First-principles data

Formula; Case; Theory; Remark; Initial-state O 1s binding-energy shift (relative to its element's mean in the defect-free film) [eV]; Initial-state O 1s binding-energy shift (relative to the same atom without the defect) [eV]
a-InGaZnO4; "O atom (bonded to 2 In, 1 Ga and 1 Zn; 3.11 Å from the defect) at an O vacancy holding one H (charge -1; as H on metal; the missing O was bonded to 1 In and 3 Ga; nearest metals Ga at 2.0 Å, Ga at 2.2 Å, Ga at 2.5 Å, In at 2.5 Å and In at 2.9 Å)"; DFT-r2SCAN; "not checked against measurements; a learned potential made the glass; metals trap two of the electrons, and in HSE06 such forms are almost never as stable as charge +1; without the cell's charged background, about 0.2 eV higher per unit of positive charge; with the core hole its sign may differ"; -0.32; 0.05